Calculated properties

diamond cubic Si [Fd-3m], B on Si's site next to interstitial Mn, charge 0, spin 2, about Cs symmetry, nucleus: Si with 4 Si at 2.35 to 2.46 Å and 1 Mn at 2.46 Å, 2.46 Å from the atom with the most spin, mean of 2 alike; DD-PBE0 on HSE06 geometries; Voronoi spin population of the atom: 0.081 electrons
4H-SiC, Si vacancy neighboring F incorporated on the C sublattice, 4H polytype, charge +2, spin 3/2, on the hexagonal site of Si and the quasi-cubic site of C, about Cs symmetry, nucleus: Si with 4 C at 1.85 to 1.90 Å, 1.85 Å from the atom with the most spin, mean of 2 alike, the higher in isotropic coupling's size of 2 such; r2SCAN on HSE06 geometries (remark: a state with opposed spins is lower; not HSE06's ground state); Voronoi spin population of the atom: 0.007 electrons
monoclinic HfO2 [No. 14], Mo incorporated on the Hf sublattice, charge -2, spin 1, about C1 symmetry, nucleus: Hf with 7 O at 2.03 to 2.25 Å, 3.16 Å from the atom with the most spin; PBEsol on HSE06 geometries (remark: this charge is never the stable one); Voronoi spin population of the atom: -0.001 electrons
α-quartz SiO2, N incorporated on the O sublattice, charge +1, spin 1, about C1 symmetry, nucleus: Si with 3 O at 1.58 to 1.59 Å and 1 N at 1.80 Å, 1.8 Å from the atom with the most spin; DD-PBE0 on HSE06 geometries (remark: HSE06, which gave the structure, may spread the hole too far); Voronoi spin population of the atom: -0.005 electrons